Calculated properties

With r2SCAN+rVV10, we obtain for AlN (wurtzite), Yb content 33.3% of cation sites (cell and ions relaxed to zero stress, single Al32Yb16N48 SQS cell) a mass density of 6.084 g/cm³, an effective polar phonon frequency (⊥ c) of 571 cm⁻¹ and a c-axis effective polar phonon wavenumber of 470 cm⁻¹.